Simulation summary

## pristine p(2×2)-reconstructed Si(100) with buckled dimers, surface Si atom (bonded to 3 Si, and to Cl of the adsorbate; 0.3 Å below the adsorbate-free surface's top heavy atom; one of 2 alike) beside reacted NbCl5 (split into Cl2Nb (on Si) and 3 × Cl (on Si)), surface coverage 0.85 nm⁻²
r2SCAN+rVV10 results
remark: other products may be lower
shortest Si–Si bond length: 2.35 angstrom
longest Si–Si bond length: 2.43 angstrom
Si(surface)-Cl(adsorbate) bond distance: 2.07 angstrom